{"compound": "Tl2MoO2S2", "space_group": "C2/c", "system": "on the lattice of K2MoO2S2", "method": "DFT-PBEsol", "softest optical mode frequency at q = 0 (negative if unstable) [cm-1]": 18.09}
{"compound": "NaTaOCl4", "space_group": "C2", "method": "SevenNet-0+D3(BJ) (machine-learned potential)", "formation energy from the elements [eV/atom]": -1.9}
{"compound": "Nd2Ni2GeSi", "space_group": "P-6m2", "method": "DFT (r2SCAN)", "formation energy from the elements [eV/atom]": -0.7}
{"compound": "Mg3CdO4", "space_group": "P-43m", "method": "vdW-DF3-opt1", "atomic volume [Å3/atom]": 13}
{"compound": "Cs2NaAsCl6", "space_group": "Fm-3m", "method": "MACE-MPA-0 (machine-learned potential)", "atomic volume [Å3/atom]": 31}
{"compound": "MgScZnPt", "space_group": "P4mm", "method": "PET-MAD-S 1.6 (machine-learned potential)", "C44 [GPa]": 54.23, "VRH Poisson's ratio": 0.287}
{"compound": "CdS", "space_group": "P3221", "system": "on the lattice of HgS", "method": "B3LYP", "computed band-gap energy [eV]": 1.6, "lab value": "unstrained CdS (P63mc): band gap = 2.4 eV (bulk)"}
{"compound": "CdPbO3", "space_group": "R-3", "method": "SevenNet-0 (machine-learned potential)", "K0 [GPa]": 107}
{"compound": "VRhZn", "space_group": "P4/nmm", "method": "DFT-PBEsol", "remark": "doubtful: the average over energy may be far from the value at the Fermi level itself, and can even change the other way", "mean density of states in a window of roughly ±0.2 eV centred on EF [states/eV per atom]": 0.663}
{"compound": "SnGeSi", "space_group": "P3m1", "system": "+1% biaxial strain in the (0001) plane", "method": "SevenNet-l3i5 (machine-learned potential)", "remark": "without LO-TO splitting", "maximum zone-center phonon frequency (no LO-TO splitting) [cm-1]": 396}
{"compound": "AgCu2InS4", "space_group": "I-42m", "method": "DFT-PBEsol", "remark": "without LO-TO splitting", "maximum zone-center phonon frequency (no LO-TO splitting) [cm-1]": 325}
{"compound": "ZnAlSiN3", "space_group": "P21", "method": "PET-MAD-S 1.6 (machine-learned potential)", "arithmetic mean of the Voigt and Reuss shear moduli [GPa]": 121.8, "VRH Young's modulus [GPa]": 302.7, "VRH Poisson's ratio": 0.243, "polycrystalline longitudinal sound velocity [km s⁻¹]": 9.084, "aggregate shear-wave velocity VS [km s⁻¹]": 5.295, "Debye characteristic temperature from elastic data [K]": 802.4}